1. oxygen on Nb(110): RPA (GPAW) differential O adsorption energy from 1/2 to 1 ML -3.99 eV